First-principles data

At the r2SCAN-D4/SMD//B3LYP-D4 level, the aqueous cleavage of the Si-O bond of Si(OH)3-OSi(OSiH3)3 (a cluster model of SiO2) by H3PO4 (3 further explicit waters, etchant at 1 mol/L, associative path) (remark: this method missed its lab check; the change with temperature is unreliable) shows a log10 of the Eyring rate per bond in s⁻¹ (80 °C, 1 mol/L of etchant) of 1.2 and a log10 of the Eyring rate per bond in s⁻¹ (160 °C, 1 mol/L of etchant) of 1.3. According to r2SCAN-D4/SMD//B3LYP-D4, H₃PO₄ attack on an Al(OH)F(H₂O)-NHAl(OH)₂(H₂O) cluster representing AlN with Al–N bond rupture in aqueous medium (3 further explicit waters, etchant at 1 mol/L, a path on which the metal first binds the new group) (remark: this method missed its lab check; the change with temperature is unreliable; rough, as its top isn't a saddle; the metal has fewer neighbors than in many solids, so may react far more easily than its film; the metal may hold too few waters; ωB97M-V's barriers on metals are below measured ones; forms with a further bridge, which can be much lower, were left out) has a log10 of the Eyring rate per bond in s⁻¹ (80 °C, 1 mol/L of etchant) of 4.0 and a log10 of the Eyring rate per bond in s⁻¹ (160 °C, 1 mol/L of etchant) of 5.9.